DFT results

formula & space group & case & theory & remark & result \\
\hline
Sc6AlSn & P4/mmm & neutral antisite Al on the Sn sublattice, 32-atom host supercell, chemical potentials taken from the elemental phases & MS0 & doubtful: it includes the strain energy of another functional's geometry & formation energy 0.8 eV \\
HfPd2Au & P4/mmm & (1 1 0)-oriented surface, film thickness 12.1 Å & LDA (VWN) & doubtful: it includes the strain energy of another functional's geometry & γ_surf 1.6 J m⁻² \\
ScAl2N3 & P3m1 & neutral antisite Sc on the Al sublattice (site 3 of 4), 48-atom simulation cell & optB86b-vdW & - & calculated largest energy gap near the Fermi level 2.935 eV; calculated E_LUMO − E_HOMO 2.935 eV \\
IrRhCuSi & F-43m & neutral antisite Rh on the Si sublattice, 32-atom host supercell, chemical potentials taken from the elemental phases & r2SCAN+SOC & - & formation energy 2.7 eV \\
Ti4RhAg & P4/mmm & (1 1 0)-oriented surface, film thickness 6.4 Å & r2SCAN+rVV10 & - & γ_surf 2.4 J m⁻² \\
BeCdPb2As4 & I-42m & - & DFT-r2SCAN & - & ΔEf -0.1 eV/atom \\
BaLaAu4 & - & film, in (11-20) orientation,, ~7 Å thick, indexed on the ordered crystal's axes, outermost Au replaced by Pt & DFT-PBEsol & doubtful & near-Fermi-level density of states (DOS, window half-width ≈ 0.2 eV) 0.531 states/eV per atom \\
Hf2Ti3Ge4 & P21/c & (1 0 0)-oriented surface, film thickness 12.9 Å & DFT-r2SCAN & - & near-Fermi-level density of states (DOS, window half-width ≈ 0.2 eV) 0.690 states/eV per atom \\